Calculated properties

Within r2SCAN+rVV10, MgZrI4 [P3m1] is found to have a formation energy of -1.09 eV/atom.